Simulation summary

ScNi$_{9}$Ge$_{2}$ (scandium nickel germanide) (space group P4/mmm) by DFT (r2SCAN) -> Ge 4p electron count per atom (filled states) 3.1, E$_{F}$-referenced center of mass of the occupied Ge 4p partial DOS -4.97 eV
RbLaTa$_{2}$O$_{7}$ (rubidium lanthanum tantalum oxide) (space group P4/mmm) by DFT (r2SCAN) -> Rb 4p electron count per atom (filled states) 6.0, occupied Rb 4p band centre relative to the VBM -8.87 eV, La 5d electron count per atom (filled states) 1.1, occupied La 5d band centre relative to the VBM -2.74 eV, La 4f electron count per atom (filled states) 0.2, occupied La 4f band centre relative to the VBM -1.66 eV
RhCuB (rhodium copper boride) (space group Fdd2) by DFT (r2SCAN) -> Rh 4d electron count per atom (filled states) 8.2, E$_{F}$-referenced center of mass of the occupied Rh 4d partial DOS -3.75 eV, Cu 3d electron count per atom (filled states) 9.7, E$_{F}$-referenced center of mass of the occupied Cu 3d partial DOS -3.10 eV, B 2p electron count per atom (filled states) 2.5, E$_{F}$-referenced center of mass of the occupied B 2p partial DOS -4.76 eV
La2GaSb (space group Cmcm) by r²SCAN+rVV10 -> La 5d electron count per atom (filled states) 2.0, La 4f electron count per atom (filled states) 0.1, E$_{F}$-referenced center of mass of the occupied La 4f partial DOS -1.29 eV, Ga 4s electron count per atom (filled states) 1.2, E$_{F}$-referenced center of mass of the occupied Ga 4s partial DOS -5.58 eV, Ga 4p electron count per atom (filled states) 2.2
C$_{15}$H$_{15}$ClF$_{3}$NO$_{3}$S (space group P-1) by r²SCAN+rVV10 -> C 2p electron count per atom (filled states) 2.6, occupied C 2p band centre relative to the VBM -5.14 eV, H 1s electron count per atom (filled states) 0.6, occupied H 1s band centre relative to the VBM -5.43 eV, O 2p electron count per atom (filled states) 4.5, occupied O 2p band centre relative to the VBM -3.89 eV
Hg(AsF6)Br (space group P1) by r²SCAN+rVV10 -> Hg 5d electron count per atom (filled states) 9.9, occupied Hg 5d band centre relative to the VBM -4.92 eV, As 4s electron count per atom (filled states) 0.6, occupied As 4s band centre relative to the VBM -10.05 eV, As 4p electron count per atom (filled states) 0.9, occupied As 4p band centre relative to the VBM -6.31 eV
TaNi$_{2}$Te$_{2}$Se (space group P2$_{1}$/m) by r²SCAN+rVV10 -> Ni 3d electron count per atom (filled states) 8.9, E$_{F}$-referenced center of mass of the occupied Ni 3d partial DOS -1.90 eV, Ta 5d electron count per atom (filled states) 4.1, E$_{F}$-referenced center of mass of the occupied Ta 5d partial DOS -2.96 eV, Te 5s electron count per atom (filled states) 1.8, E$_{F}$-referenced center of mass of the occupied Te 5s partial DOS -11.63 eV
C$_{9}$H$_{10}$EuNO$_{12}$ (space group P-1) by r²SCAN+rVV10 -> N 2p electron count per atom (filled states) 3.3, occupied N 2p band centre relative to the VBM -3.56 eV, H 1s electron count per atom (filled states) 0.4, occupied H 1s band centre relative to the VBM -6.65 eV, Eu 5d electron count per atom (filled states) 1.1, occupied Eu 5d band centre relative to the VBM -3.71 eV
CsTl$_{2}$NpCl$_{6}$ (cesium thallium neptunium chloride) (space group P2$_{1}$/c) by r²SCAN+U -> Np 5f electron count per atom (filled states) 4.2, occupied Np 5f band centre relative to the VBM -0.25 eV, Cl 3p electron count per atom (filled states) 5.5, occupied Cl 3p band centre relative to the VBM -3.09 eV
LaRh$_{3}$Ge$_{2}$ (lanthanum rhodium germanide) (space group P6/mmm) by DFT (r2SCAN) -> Ge 4s electron count per atom (filled states) 1.3, E$_{F}$-referenced center of mass of the occupied Ge 4s partial DOS -9.66 eV, Ge 4p electron count per atom (filled states) 2.7, E$_{F}$-referenced center of mass of the occupied Ge 4p partial DOS -3.97 eV
Tl2Ag3(PO4)3 (space group C2/c) by DFT (r2SCAN) -> Tl 6s electron count per atom (filled states) 0.7, occupied Tl 6s band centre relative to the VBM -7.27 eV, Tl 6p electron count per atom (filled states) 0.7, occupied Tl 6p band centre relative to the VBM -5.51 eV, Ag 4d electron count per atom (filled states) 9.9, occupied Ag 4d band centre relative to the VBM -1.29 eV
Ti$_{4}$VN (titanium vanadium nitride) (space group Cmc2$_{1}$) by DFT (r2SCAN) -> Ti 3d electron count per atom (filled states) 2.9, E$_{F}$-referenced center of mass of the occupied Ti 3d partial DOS -1.52 eV, V 3d electron count per atom (filled states) 3.9, E$_{F}$-referenced center of mass of the occupied V 3d partial DOS -1.33 eV, N 2p electron count per atom (filled states) 4.2, E$_{F}$-referenced center of mass of the occupied N 2p partial DOS -5.25 eV